Simulation summary

| Compound | Case | Method | Remark | Result |
|---|---|---|---|---|
| amorphous HfO2 with 6.7 OH per nm² | reaction [C6H4FN]H* + Hf(NMe2)4 → [C6H4FN]Hf(NMe2)3* + HNMe2 (Hf(NMe2)4 = tetrakis(dimethylamido)hafnium) at a full inhibitor layer of FC6H4NH2 (bound by FC6H4NH2 + OH* → C6H5NF* + H2O; 3.3 per nm²), less one molecule per cell,, 1.19 nm² cell, gas at 10 Pa | transition-state theory on optB88-vdW//r²SCAN+rVV10 | not checked against measurements; one patch of a glass that a learned potential made; with estimated vibrations | log10(k/s⁻¹) from the adsorbed state at 250 °C 0.6 |
| clean TiN(100) | reaction RuO4 → RuO4* (between the inhibitors) at a full inhibitor layer of 1-hexyne (bound by BuCCH → C6H9* + ½ H2; 5.6 per nm²), 1.78 nm² cell, gas at 10 Pa | transition-state theory on r²SCAN+rVV10 | not checked against measurements; from a constrained structure, not a true saddle; its electronic state is in doubt; the adsorbed precursor is ionized, so this holds only at about one per cell; the inhibitors move aside, over an unknown barrier; the top may be a constrained point on the way into the layer; with estimated vibrations | lg(A/s⁻¹) for the forward reaction of the adsorbed reactant, T = 250 °C 12.1; log10(k/s⁻¹) from the adsorbed state at 250 °C 10.4 |
| bare Cu(110) slab | reaction C4H9S* → C4H9* + S* at a full inhibitor layer of butanethiol (bound by BuSH → C4H9S* + ½ H2; 5.6 per nm²), 1.08 nm² cell | RPBE//r²SCAN+rVV10 | r2SCAN+rVV10 missed its lab check on layers' densities and losses; a surface atom is also pulled from its site; other bonds change too; the products may lie far above their lowest places | ΔEr (products adsorbed on the surface) 0.49 eV |
| a-TiO2 slab with 4.1 surface OH per nm² | reaction O-H* + Si(nPr)(OMe)3 → O-Si(nPr)(OMe)2* + MeOH (Si(nPr)(OMe)3 = trimethoxy(propyl)silane), 1.46 nm² cell, gas at 10 Pa | transition-state theory on rev-vdW-DF2//r²SCAN+rVV10 | this method missed its lab check on sticking probabilities; one patch of a glass that a learned potential made; the saddle covers only part of the step; the saddle may be that of another motion | log10(k/s⁻¹) from the adsorbed state at 250 °C 6.2; log10 of the reactive sticking coefficient at 250 °C -4.0 |
| (110)-oriented silicon terminated with one hydrogen per topmost surface atom | reaction Si-H* + Ge2H6 → Si-GeH2(GeH3)* + H2, 1.25 nm² cell, gas at 10 Pa | transition-state theory on optB88-vdW//r²SCAN+rVV10 | r2SCAN+rVV10 missed its lab check on sticking probabilities; a lower path may exist; with estimated vibrations | log10(k/s⁻¹) from the adsorbed state at 250 °C -11.1 |
| a-SiO2 slab with 4.1 surface OH per nm² | HfCl4 adsorbed on a full inhibitor layer of octylphosphonic acid (bound by OctPO3H2 + OH* → PC8H18O3* + H2O; 4.1 per nm²), 1.45 nm² cell | optB88-vdW//r²SCAN+rVV10 | not checked against measurements; one patch of a glass that a learned potential made; the slab has a lower form | molecular adsorption energy, E(surface + molecule) − E(surface) − E(molecule) -0.64 eV |
| bare Ru(0001) slab | reaction Al(iBu)3 → C12H26Al* + H* (by C-H scission; Al(iBu)3 = triisobutylaluminium) at a full inhibitor layer of butanethiol (bound by BuSH → C4H9S* + ½ H2; 5.7 per nm²), 1.57 nm² cell, gas at 10 Pa | transition-state theory on optB88-vdW//r²SCAN+rVV10 | not checked against measurements; from a constrained structure, not a true saddle; the final products' energy is unknown; the inhibitors move aside, over an unknown barrier; with estimated vibrations | common logarithm of the net per-site reaction rate in s⁻¹ at 150 °C, competition from other reactions ignored -36.7; common logarithm of the net per-site reaction rate in s⁻¹ at 250 °C, competition from other reactions ignored -30.2; common logarithm of the net per-site reaction rate in s⁻¹ at 350 °C, competition from other reactions ignored -25.7 |
| a-Al2O3 slab with 7.2 surface OH per nm² | reaction [C2H5O]* + Mo(NtBu)2(NMe2)2 → NMe2* + [C2H5O]Mo(NtBu)2(NMe2) (Mo(NtBu)2(NMe2)2 = bis(tert-butylimido)bis(dimethylamido)molybdenum) at a full inhibitor layer of ethanol (bound by EtOH + OH* → C2H5O* + H2O; 5.4 per nm²), less one molecule per cell,, 1.11 nm² cell, gas at 10 Pa | transition-state theory on rev-vdW-DF2//r²SCAN+rVV10 | not checked against measurements; crowded by its periodic images; from a constrained structure, not a true saddle; in the adsorbed product the ligand only bridges to the surface; one patch of a glass that a learned potential made; the constraint may raise the top; the slab has a lower form; with estimated vibrations | common logarithm of the net per-site reaction rate in s⁻¹ at 150 °C, competition from other reactions ignored -19.0; common logarithm of the net per-site reaction rate in s⁻¹ at 250 °C, competition from other reactions ignored -16.5; common logarithm of the net per-site reaction rate in s⁻¹ at 350 °C, competition from other reactions ignored -14.7 |
| bare Mo(110) slab | reaction Mo(CO)6 → Mo(CO)5* + CO* at a full inhibitor layer of N,N-dimethylaniline (bound by PhNMe2 → C8H10N* + ½ H2; 2.0 per nm²), less one molecule per cell,, 1.54 nm² cell | r²SCAN+rVV10 | an unconfirmed saddle | transition-state Mo-C distance of the reacting pairs, shorter of the two 2.15 Å; larger reactive Mo-C separation at the transition state 3.09 Å |
| amorphous Si3N4 with surface densities of 4.3 NH2 and 4.3 NH per nm² | reaction N-H* + Ru(tmm)(CO)3 → N-Ru(CO)3(tmm·H)* (Ru(tmm)(CO)3 = tricarbonyl(trimethylenemethane)ruthenium) at a full inhibitor layer of pinacolborane (bound by HBpin + H* → BC6H12O2* + H2; 1.7 per nm²), less one molecule per cell,, 1.16 nm² cell | HSE06-D3(BJ)//r²SCAN+rVV10 | not checked against measurements; its edge-sharing tetrahedra may be unusually reactive; one patch of a glass that a learned potential made; the slab has a lower form | energy of the transition state with respect to the separated reactants 0.38 eV; activation barrier from the adsorbed state 1.26 eV; inhibitor-induced shift in transition-state energy (inhibited minus uninhibited surface, each at its best site) 0.03 eV; adsorbed-product state energy with respect to the isolated reactants -0.14 eV |
| model ruthenium native oxide, disordered RuO2 on Ru(0001), OH density 3.8 per nm² | reaction RuCpEt(CO)2 → C9H9O2Ru* + H* (by C-H scission; RuCpEt(CO)2 = dicarbonyl(cyclopentadienyl)(ethyl)ruthenium), 1.57 nm² cell | RPBE//r²SCAN+rVV10 | not checked against measurements; its electronic state is in doubt; one patch of a glass that a learned potential made | adsorbed-product state energy with respect to the isolated reactants 0.03 eV |
| Cl-terminated Si0.5Ge0.5(100)-(2×1) (one Cl per dimer atom) | reaction Cl* + SiH3Cl → H* + SiH2Cl2, 1.22 nm² cell | rev-vdW-DF2//r²SCAN+rVV10 | r2SCAN+rVV10 missed its lab check on barriers; one random arrangement of the alloy | activation barrier from the adsorbed state 1.33 eV; energy of the transition state with respect to the separated reactants 1.15 eV |